compound & space group & case & method & wavenumber of the lowest-lying optical phonon at the Brillouin zone centre (negative if imaginary) [cm⁻¹] \\
\hline
lanthanum rhodium zinc germanide La2Rh4ZnGe3 & #115 & - & DFT (r2SCAN) & 63.30 \\
yttrium iridium gold carbide Y2IrAuC & #123 & - & PET-OMat-S (machine-learned potential) & 33.38 \\
Hf-Cu compound HfCu2 & #191 & under biaxial strain of +1.5% in the (0001) plane & PET-OMat-S (machine-learned potential) & 106.6 \\
BaCaBeSb2 & Cmc21 & - & DFT (r2SCAN) & 54.25 \\